Calculated properties

Task: estimate the revTPSS result for tetragonal ordered In0.5Al0.5Bi (space group No. 115) (on the lattice of InAlSb2).
Answer: computed Eg 0.0 eV

Task: estimate the HISS+SOC result for monoclinic ScInAu2O6 (space group No. 10).
Answer: computed Eg 2.8 eV

Q: What does r2SCAN0+SOC give for RbPtO6Cl (space group P312)?
A: The computed Eg is 4.4 eV.

Q: What does revTPSS give for monoclinic SiGe4C (space group No. 8)?
A: The computed Eg is 0.0 eV.

Task: estimate the HISS result for monoclinic Hg4MgZnSeTe5 (space group No. 8).
Answer: computed Eg 1.0 eV

Task: estimate the MS-B86bl result for monoclinic Cs6H4IBr (space group No. 12).
Answer: computed Eg 3.4 eV

Task: estimate the HSE06 hybrid DFT result for zincblende AlN (at 3 GPa).
Answer: computed Eg 4.7 eV
Measurements on AlN (zincblende, F-43m) at ambient pressure find a band gap of 5.34 eV.

Task: estimate the HSE06 hybrid DFT result for tetragonal Cu5ZnSe (space group No. 123) (on the lattice of Ni5ZnSe).
Answer: computed Eg 0.0 eV

Q: What does HISS give for monoclinic ordered In0.5Ga0.25Al0.25Se (space group No. 5) (+3% biaxial strain in the (001) plane)?
A: The computed Eg is 2.2 eV.

Task: estimate the optB86b-vdW result for orthorhombic ordered Mo0.5W0.5Ge2 (space group No. 65).
Answer: computed Eg 0.0 eV

Q: What does MGGAC give for cubic Na3BiS4 (space group No. 217) (on the lattice of Na3SbS4)?
A: The computed Eg is 1.7 eV.

Q: What does HSE06 hybrid DFT give for monoclinic SrV2O6 (space group No. 12)?
A: The computed Eg is 4.5 eV.

Q: What does DD-r2SCANH give for Mg2CdZnSe4 (space group R3m)?
A: The computed Eg is 2.9 eV.

Q: What does HSE06 hybrid DFT give for cubic KTaO3 (space group No. 221) (+1.8% shear strain between [001] and [110])?
A: The computed Eg is 3.5 eV.
Experiment gives unstrained KTaO3 (perovskite, Pm-3m) a band gap of 3.5 eV.

Q: What does DD-r2SCANH give for NaCl-type MgSe (+1.2% uniaxial strain along [001])?
A: The computed Eg is 3.2 eV.
As measured, unstrained MgSe (zincblende, F-43m) has a band gap of 4.0 eV.

Task: estimate the HSE06 hybrid DFT result for monoclinic Ca2Hf3O8 (space group No. 12).
Answer: computed Eg 5.8 eV